Simulation summary

With DFT-r2SCAN, we obtain for the point defect V(Ni)[0] in BiNi2Sc5 (I4/mcm, No. 140) (32-atom host supercell, chemical potentials taken from the elemental phases) an E_f of 1.82 eV.